MnGeO4 (Cmmm, orthorhombic) / revPBE / largest atomic spin magnetic moment 2.603 Bohr magnetons
K2MnNiF6 (R3m) / DFT-r2SCAN / largest atomic spin magnetic moment 4.580 Bohr magnetons
rubidium nickel indium fluoride RbNiInF6 (Imma, orthorhombic) / DFT-r2SCAN / largest atomic spin magnetic moment 1.760 Bohr magnetons
fcc Ni / DFT-PBEsol / largest atomic spin magnetic moment 0.591 Bohr magnetons; vs experiment: ordered moment = 0.6 μB (fcc, for Ni, 0 K, neutron diffraction)